First-principles data

* IrO4W(010) (space group Cmmm, No. 65), film thickness 13.5 Å: DFT-PBE specific surface energy 0.79 J m-2
* RuNiSi2 (space group P21), (001) surface, 4.6 Å film: DFT-PBE work function Φ 4.40 eV
* Li2NbBiO6 (space group R3), Hf substituting for Nb, 1 in 4: DFT-PBEsol unit cell dimension a 5.359 Å, lattice parameter c 14.29 Å, mean distance between the dopant and its 6 nearest neighbours 2.085 Å, relative change in volume per atom 0.538 %
* PtSSe3Sn, two-dimensional structure: HSE03 (remark: doubtful: it includes the strain energy of another functional's geometry) E_mix (reference: Pt2SSe3 and Sn2SSe3 sheets of the same type) -11.35 meV atom⁻¹
* CSi9(11-20) (space group R3m, No. 160), film thickness 5.5 Å: DFT-PBEsol density of states N(E) averaged over approximately E_F ± 0.2 eV 0.328 states/eV per atom
* Cu2Mg (space group Fd-3m, No. 227), neutral O interstitial defect, 24-atom host supercell: DFT-r2SCAN greatest distance moved by any host atom 0.207 Å
* brookite TiO2 (space group Pbca), (010) surface, 9.2 Å film: DFT-PBEsol specific surface energy 1.01 J m-2 [experiment: TiO2 (brookite, Pbca): mean surface energy = 1 J/m² (calorimetry)]
* As3N4Sb, two-dimensional structure: SCAN (remark: doubtful: it includes the strain energy of another functional's geometry) E_mix (reference: AsN and SbN sheets of the same type) 8.678 meV atom⁻¹
* Mg2SSe (space group R3m), (11-20) surface, 18.2 Å film: HSE06@PBE ionization potential 6.85 eV
* boron nitride (space group P-6m2, No. 187), two-dimensional structure, 3 monolayers: DFT (LDA) CBM depth below vacuum 1.76 eV [experiment: BN (cubic, F-43m): electron affinity = -0.3 eV]
* S2Se2TaW (space group P-6m2, No. 187), neutral antisite Ta on the W sublattice, 24-atom host supercell: PBE+D3(BJ) density of states N(E) averaged over approximately E_F ± 0.4 eV 0.459 states/eV per atom
* Fe3Mn(010) (space group Cmmm, No. 65), film thickness 6.0 Å: DFT-r2SCAN total magnetic moment per atom 2.97 Bohr magnetons per atom